Calculated properties

crystal; symmetry; method; spin polarisation of the current along its most favourable direction [%]; maximum altermagnetic spin splitting [eV]; average altermagnetic spin splitting [eV]
MnNaAs; P4/nmm; DFT-r2SCAN; 0.0; 0.00; 0.000